DFT results

## Ho<sub>6</sub>Ni<sub>2</sub>Ga [No. 71]
r2SCAN meta-GGA results
elastic stiffness C44: 30.4 GPa
elastic stiffness C55: 22.9 GPa
elastic stiffness C66: 26.8 GPa